DFT results

At the HSE06 level, tetragonal Mg3Cu2In (space group P4/mmm, No. 123) (ε_biax = +0.75% in the (001) plane) shows a volume of 18.3 Å³/atom.
According to PBEsol+SOC, tetragonal La2Mn2O3Te2 (space group I4/mmm, No. 139) has a net magnetic moment of 0.00 μB/atom.
At the HSE06 level, chalcopyrite InGaP2 shows a lattice constant a of 5.693 Å, a lattice constant c of 11.30 Å, a density of 4.472 g/cm³, a mean distance to the nearest neighbour of 2.419 Å and a mean distance from P to its 4 nearest neighbours of 2.462 Å.
According to AM05, monoclinic Ag2SiTe3 (space group C2/c, No. 15) (remark: doubtful: it includes the strain energy of another functional's geometry) has a formation energy of 0.08 eV/atom.
At the PBEsol level, monoclinic La2YRh3C6 (space group C2, No. 5) (remark: doubtful: it relaxed to a cell whose proportions differ from the given one's by over 8%) shows a volume of 14.1 Å³/atom.
At the HSEsol level, tetragonal Cd3SnSe4 (space group I-42m, No. 121) (uniaxial strain ε = -2% along [100]) shows a volume of 30.0 Å³/atom.
At the r2SCAN+SOC level, tetragonal V3Rh2Pt (space group P4/mmm, No. 123) shows a formation energy of -0.47 eV/atom.
According to optB86b-vdW, Hf4Ti4BiAsSb2 (space group Amm2) has a density of states within about 0.4 eV of the Fermi level of 0.684 states/eV per atom.